DFT-PBEsol predicts that a sheet of InSb3Se4TeS has a mean distance to the nearest neighbour of 2.772 Å, a height between the outermost atoms of 7.013 Å, a lattice constant a of 4.011 Å, a lattice constant b of 6.888 Å, a mean distance from Te to its 6 nearest neighbours of 3.040 Å and a mean distance from S to its 6 nearest neighbours of 2.935 Å. rev-vdW-DF2 gives a free-standing 2D crystal of α-germanium monoselenide (space group #62) (N = 2 layers) (remark: doubtful) a cleavage energy of 0.47 J/m2. PET-OMat-S+D3(BJ) (machine-learned potential) predicts that Sc9Al2InN12 (space group C2/m) has a formation energy of -1.78 eV/atom. DFT-PBEsol gives P substituting for S (site 2 of 3) in Cd8S7Se (space group Cmmm) (7.14% P) a lattice constant a of 7.686 Å, a lattice constant b of 21.83 Å, a lattice constant c of 3.837 Å, a mean distance from the doped site to its 6 nearest neighbours of 2.687 Å and a change in volume per atom of 0.208 %. DFT-PBEsol predicts that scheelite-type sodium perrhenate (remark: doubtful: the run may have ended in a false, metastable or unconverged electronic or spin state) has a static dielectric constant of 8.2. DFT (LDA) gives GaAlIn2S6 (space group #146) a bulk modulus of 94 GPa. DFT-r2SCAN gives a Sn_Al center (next to 12 Al) in Al3Cu (space group #123) (1 of 24 replaced) a lattice constant a of 2.802 Å, a lattice constant c of 7.582 Å, a mean distance from the doped site to its 12 nearest neighbours of 2.926 Å and a change in volume per atom of 2.063 %. DFT-PBE gives a H_i^{0} center in MoWS2Te2 (space group #187) (vs. pure elements, 24 atoms/cell) (remark: doubtful: it includes the strain energy of another functional's geometry) a formation energy of 0.18 eV.